DFT-PBE gives B$_2$Ga$_2$W (Imm2) (at the lattice parameters of CrGa$_2$B$_2$) (remark: doubtful) a density of electronic states g(E) within roughly 0.2 eV on either side of the Fermi level of 0.056 states/eV per atom.

DFT-PBEsol predicts that Si$_4$TaTi$_3$ (Pmmm) (-3.6% [001] uniaxial strain) has a volume per atom of 14.4 Å^3/atom.

DFT-PBEsol predicts that a two-dimensional crystal of SeTeW (ε$_{biax}$ = -2.4% in plane) has an E$_{vac}$ − E$_{VBM}$ of 4.76 eV.

GFN1-xTB (tight binding) gives GeSi$_3$Sn$_2$ (Imm2) (+0.8% [001] uniaxial strain) an E(ε) − E(0) of 0.410 meV per atom and a uniaxial stress (tension positive) of 0.404 GPa.

DFT-PBE gives CuInTe$_2$ (copper indium telluride) (R$\bar{3}$m) a density of electronic states g(E) within roughly 0.2 eV on either side of the Fermi level of 0.595 states/eV per atom and an average Fermi velocity of 6.558 10⁵ m/s.

DFT (LDA) gives Mn2Ni4InGa (R-3m) (remark: doubtful: it includes the strain energy of another functional's geometry) a formation enthalpy of -0.10 eV/atom.

PBE+D3(BJ) gives alpha-stannous oxide (P4/nmm) (biaxially strained by -0.8% in the (001) plane) (remark: without LO-TO splitting) a top zone-centre optical mode of 466 cm⁻¹.

Measurements on unstrained SnS (orthorhombic, Pnma) find a band gap of 1.11 eV (single crystal, 77 K, indirect, optical absorption). HSE06@PBE predicts that SnS (tin(II) sulfide) (Pnma) (ε = +2% along [001], all other strain components zero) has a calculated E$_g$ of 1.02 eV.

PBE+D3 gives AlAsClCu (R3m) an average Fermi velocity of 9.431 10⁵ m/s.

rSCAN predicts that ordered BaZr$_{0.5}$Ti$_{0.5}$O$_3$ (P4/mmm) (at the lattice parameters of Sr$_2$ZrTiO$_6$) has a calculated direct band gap of 2.842 eV.

EAM (force field) predicts that CoAg2Cu (P-6m2) has a lowest zone-center optical phonon frequency (negative if imaginary) of 56.47 cm⁻¹.

PBE+D3(BJ) gives ZrSe$_2$ (zirconium diselenide) (P$\bar{3}$m1) (remark: without LO-TO splitting) a top zone-centre optical mode of 249 cm⁻¹.

DFT-r2SCAN gives ordered In$_{0.5}$Al$_{0.5}$As$_{0.75}$P$_{0.25}$ (Fmm2) a volume per atom of 24.8 Å^3/atom.

SCAN gives ScNbO$_4$ (scandium niobate) (P$\bar{4}$m2) (remark: doubtful) a m$_e$* of 0.67 m_0.

Experiment gives PdTe2 (C6, P-3m1) at ambient pressure a band gap of 0 eV (a metal, no gap). LDA (VWN) gives PdTe$_2$ (palladium ditelluride) (Pa$\bar{3}$) (under an applied pressure of 4 GPa) a calculated E$_g$ of 0.00 eV.

PET-MAD-S 1.6 (machine-learned potential) gives Sc4In3YN8 (Pm) (+1.6% biaxial strain in the (001) plane, other dimensions held) an E(ε) − E(0) of 8.809 meV per atom and a direction-averaged in-plane stress σ$_{ip}$ (positive for tension) of 6.979 GPa.

MACE-MPA-0 (machine-learned potential) gives AlGa$_2$LaO$_6$ (R3) a C44 of 50.49 GPa, a Poisson's ratio ν$_H$ in the Hill approximation of 0.329, a polycrystalline longitudinal elastic wave velocity v$_l$ of 6.495 km s⁻¹, a transverse wave speed c$_T$ in a polycrystalline solid of 3.280 km s⁻¹ and a Debye temperature derived from elastic moduli of 489.7 K.

DFT-PBEsol gives In3GaAsSb3 (Cm) a shortest In–X distance (X in the first shell) of 2.650 Å and a maximum distance from In to its first-shell neighbors of 2.827 Å.

PW91 gives CoNi$_2$PtSi$_4$ (Pm) a volume per atom of 13.0 Å^3/atom.

DFT-PBE predicts that GeNiPt$_3$Si$_3$ (Pm) (under an applied pressure of 4 GPa) has a maximum distance from Ge to its first-shell neighbors of 2.778 Å and a relative change in volume ΔV/V$_0$ of -2.296 %.

MACE-MPA-0 (machine-learned potential) predicts that ordered CaZr$_{0.5}$Hf$_{0.5}$O$_3$ (P4/mmm) has a volume per atom of 14.1 Å^3/atom.

DFT-PBEsol gives MoNbO$_9$W (P4mm) a formation enthalpy of -2.11 eV/atom.

DFT (LDA) predicts that ordered Ga$_{0.5}$Al$_{0.5}$As$_{0.5}$Sb$_{0.5}$ (P3m1) (biaxially strained by -2% in the (0001) plane) has an a-axis lattice constant of 4.034 Å, a unit-cell edge length c of 6.851 Å, a D$_{calc}$ of 5.047 g/cm³, an average distance from each atom to its closest neighbor of 2.463 Å, a shortest Ga–X distance (X in the first shell) of 2.429 Å and a maximum distance from Ga to its first-shell neighbors of 2.539 Å.

TPSS predicts that Al$_2$NP (R3m) (biaxially strained by +1.2% in the (0001) plane) has a volume per atom of 15.4 Å^3/atom.